1. I-42d AgAlS2(110) on Fm-3m SrS(100): r²SCAN+rVV10 with HSE06 band edges valence band lineup (AgAlS2 measured from SrS) -0.193 eV, conduction band lineup (AgAlS2 measured from SrS) -0.418 eV
2. ScS(100)/Sb2S3(100): r²SCAN+rVV10 with HSE06 band edges (remark: this method failed a lab check: a barrier's change between two metals on one substrate) n-SBH 0.134 eV, p-SBH 1.65 eV
3. P6/mmm YGa2(0001) on I4/mmm Ba2SnO4(001), fit 2: r²SCAN+rVV10 shortest film–substrate distance 1.95 Å, interface dipole 2.93 eV
4. Ca3SnO(110)/Rb2O(110) stack, lattice match 3: r²SCAN+rVV10 with HSE06 band edges valence band lineup (Ca3SnO measured from Rb2O) 2.85 eV, conduction band lineup (Ca3SnO measured from Rb2O) 0.348 eV